{"formula": "La2ZnTiO6", "sg": "R-3", "xc": "r2SCAN + spin-orbit coupling", "spin splitting of the valence band [meV]": 0.00, "spin-splitting coefficient α_VB [eV Å]": 0.00, "energy separation of the spin-split conduction bands [meV]": 0.00, "spin-splitting coefficient α for conduction electrons [eV Å]": 0.00}
{"formula": "CdBiSe2Cl", "sg": "C2/m, monoclinic", "xc": "r2SCAN + spin-orbit coupling", "spin splitting of the valence band [meV]": 0.00, "spin-splitting coefficient α_VB [eV Å]": 0.00, "energy separation of the spin-split conduction bands [meV]": 0.00, "spin-splitting coefficient α for conduction electrons [eV Å]": 0.00}
{"formula": "Hf2ON2", "sg": "P2/c, monoclinic", "xc": "r2SCAN + spin-orbit coupling", "spin splitting of the valence band [meV]": 0.00, "spin-splitting coefficient α_VB [eV Å]": 0.00, "energy separation of the spin-split conduction bands [meV]": 0.00, "spin-splitting coefficient α for conduction electrons [eV Å]": 0.00}
{"formula": "C20H24Cl4N6Zn2", "sg": "P-1, triclinic", "xc": "r2SCAN + spin-orbit coupling", "spin splitting of the valence band [meV]": 0.00, "spin-splitting coefficient α_VB [eV Å]": 0.00, "energy separation of the spin-split conduction bands [meV]": 0.00, "spin-splitting coefficient α for conduction electrons [eV Å]": 0.00}
{"formula": "ZrTl2Br4Cl2", "sg": "C2/m, monoclinic", "xc": "r2SCAN + spin-orbit coupling", "spin splitting of the valence band [meV]": 0.00, "spin-splitting coefficient α_VB [eV Å]": 0.00, "energy separation of the spin-split conduction bands [meV]": 0.00, "spin-splitting coefficient α for conduction electrons [eV Å]": 0.00}
{"formula": "Na2BaPbO4", "sg": "I-42m", "xc": "r2SCAN + spin-orbit coupling", "spin splitting of the valence band [meV]": 28, "spin-splitting coefficient α_VB [eV Å]": 0.13, "energy separation of the spin-split conduction bands [meV]": 0.00}
{"formula": "GaPH4Cl4", "sg": "I41/a", "xc": "r2SCAN + spin-orbit coupling", "spin splitting of the valence band [meV]": 0.00, "spin-splitting coefficient α_VB [eV Å]": 0.00, "energy separation of the spin-split conduction bands [meV]": 0.00, "spin-splitting coefficient α for conduction electrons [eV Å]": 0.00}
{"formula": "Ga4Sc2Ba6O15", "sg": "P2/c, monoclinic", "xc": "r2SCAN + spin-orbit coupling", "spin splitting of the valence band [meV]": 0.00, "spin-splitting coefficient α_VB [eV Å]": 0.00, "energy separation of the spin-split conduction bands [meV]": 0.00, "spin-splitting coefficient α for conduction electrons [eV Å]": 0.00}
{"formula": "AuTlI3", "sg": "C2/m, monoclinic", "xc": "r2SCAN + spin-orbit coupling", "spin splitting of the valence band [meV]": 0.00, "spin-splitting coefficient α_VB [eV Å]": 0.00, "energy separation of the spin-split conduction bands [meV]": 0.00, "spin-splitting coefficient α for conduction electrons [eV Å]": 0.00}
{"formula": "zirconium phosphite", "sg": "P-3m1, trigonal", "xc": "r2SCAN + spin-orbit coupling", "spin splitting of the valence band [meV]": 0.00, "spin-splitting coefficient α_VB [eV Å]": 0.00, "energy separation of the spin-split conduction bands [meV]": 0.00, "spin-splitting coefficient α for conduction electrons [eV Å]": 0.00}
{"formula": "Cs2SeI4", "sg": "I4/mmm, tetragonal", "xc": "r2SCAN + spin-orbit coupling", "spin splitting of the valence band [meV]": 0.00, "spin-splitting coefficient α_VB [eV Å]": 0.00, "energy separation of the spin-split conduction bands [meV]": 0.00, "spin-splitting coefficient α for conduction electrons [eV Å]": 0.00}
{"formula": "barium triselenide", "sg": "Cmcm, orthorhombic", "xc": "r2SCAN + spin-orbit coupling", "spin splitting of the valence band [meV]": 0.00, "spin-splitting coefficient α_VB [eV Å]": 0.00, "energy separation of the spin-split conduction bands [meV]": 0.00, "spin-splitting coefficient α for conduction electrons [eV Å]": 0.00}
{"formula": "PdSe2Cl2", "sg": "C2/m, monoclinic", "xc": "r2SCAN + spin-orbit coupling", "spin splitting of the valence band [meV]": 0.00, "spin-splitting coefficient α_VB [eV Å]": 0.00, "energy separation of the spin-split conduction bands [meV]": 0.00, "spin-splitting coefficient α for conduction electrons [eV Å]": 0.00}
{"formula": "C18H20Ag2N4O6S2", "sg": "P-1, triclinic", "xc": "r2SCAN + spin-orbit coupling", "spin splitting of the valence band [meV]": 0.00, "spin-splitting coefficient α_VB [eV Å]": 0.00, "energy separation of the spin-split conduction bands [meV]": 0.00, "spin-splitting coefficient α for conduction electrons [eV Å]": 0.00}
{"formula": "KRe2O4F7", "sg": "P2/c", "xc": "r2SCAN + spin-orbit coupling", "spin splitting of the valence band [meV]": 0.00, "spin-splitting coefficient α_VB [eV Å]": 0.00, "energy separation of the spin-split conduction bands [meV]": 0.00, "spin-splitting coefficient α for conduction electrons [eV Å]": 0.00}
{"formula": "K6OCl4", "sg": "R-3c, rhombohedral", "xc": "r2SCAN + spin-orbit coupling", "spin splitting of the valence band [meV]": 0.00, "spin-splitting coefficient α_VB [eV Å]": 0.00, "energy separation of the spin-split conduction bands [meV]": 0.00, "spin-splitting coefficient α for conduction electrons [eV Å]": 0.00}
{"formula": "Fr2HBr", "sg": "R-3m, rhombohedral", "xc": "r2SCAN + spin-orbit coupling", "spin splitting of the valence band [meV]": 0.00, "spin-splitting coefficient α_VB [eV Å]": 0.00, "energy separation of the spin-split conduction bands [meV]": 0.00, "spin-splitting coefficient α for conduction electrons [eV Å]": 0.00}
{"formula": "ReBaO4F", "sg": "C2/m, monoclinic", "xc": "r2SCAN + spin-orbit coupling", "spin splitting of the valence band [meV]": 0.00, "spin-splitting coefficient α_VB [eV Å]": 0.00, "energy separation of the spin-split conduction bands [meV]": 0.00, "spin-splitting coefficient α for conduction electrons [eV Å]": 0.00}
{"formula": "HfLi2Cs2Te4", "sg": "C222, orthorhombic", "xc": "r2SCAN + spin-orbit coupling", "spin splitting of the valence band [meV]": 0.00, "spin-splitting coefficient α_VB [eV Å]": 0.11, "energy separation of the spin-split conduction bands [meV]": 3, "spin-splitting coefficient α for conduction electrons [eV Å]": 0.09}
{"formula": "ZnCdK4Ge2", "sg": "C2/m, monoclinic", "xc": "r2SCAN + spin-orbit coupling", "spin splitting of the valence band [meV]": 0.00, "spin-splitting coefficient α_VB [eV Å]": 0.00, "energy separation of the spin-split conduction bands [meV]": 0.00, "spin-splitting coefficient α for conduction electrons [eV Å]": 0.00}
{"formula": "BSe", "sg": "R-3m", "xc": "r2SCAN + spin-orbit coupling", "spin splitting of the valence band [meV]": 0.00, "spin-splitting coefficient α_VB [eV Å]": 0.00, "energy separation of the spin-split conduction bands [meV]": 0.00, "spin-splitting coefficient α for conduction electrons [eV Å]": 0.00}
{"formula": "Cs4Y2O6", "sg": "C2/m, monoclinic", "xc": "r2SCAN + spin-orbit coupling", "spin splitting of the valence band [meV]": 0.00, "spin-splitting coefficient α_VB [eV Å]": 0.00, "energy separation of the spin-split conduction bands [meV]": 0.00, "spin-splitting coefficient α for conduction electrons [eV Å]": 0.00}
{"formula": "Ag2AsPSe4", "sg": "P1, triclinic", "xc": "r2SCAN + spin-orbit coupling", "spin splitting of the valence band [meV]": 27, "energy separation of the spin-split conduction bands [meV]": 69}
{"formula": "NH4BPO4F", "sg": "P2_13, cubic", "xc": "r2SCAN + spin-orbit coupling", "spin splitting of the valence band [meV]": 5, "energy separation of the spin-split conduction bands [meV]": 0.00}